Simulation summary

[PBEsol] SrAuSi (P6_3/mmc), neutral Au vacancy defect (VAu), 24-atom cell: electronic density of states near the Fermi level (within about 0.4 eV) = 0.649 states/eV per atom
[DD-r2SCANH] AcRhH6 (R-3m), Ti substituting for Rh, 1 in 4 (remark: doubtful): calculated largest spacing between adjacent energy levels near the Fermi level = 2.140 eV
[PBEsol] Ti2Cu3Al (P6_3/mmc): volume per atom = 14 Å³ per atom
[BLYP] PuIn (P4/mmm), (101) face, 10.5 Å film: workfunction = 3.2 eV
[PBEsol] tungsten digermanide (Pnma), (100) face, 9.5 Å film: surface formation energy = 2.1 J/m2
[B1WC] Ba4MnTaO8 (Cmmm): calculated largest spacing between adjacent energy levels near the Fermi level = 2.214 eV, calculated ε(lowest unoccupied) − ε(highest occupied) = 2.214 eV, max. atomic spin moment m_s = 3.722 μB
[optB88-vdW] SnPt3Se8 (P-3m1), In substituting for Pt (site 1 of 2), 1 in 9: electronic density of states near the Fermi level (within about 0.4 eV) = 0.193 states/eV per atom
[SCAN+rVV10] Ba5SnS6 (C2/m), (010) face, 6.6 Å film: calculated bandgap = 1.1 eV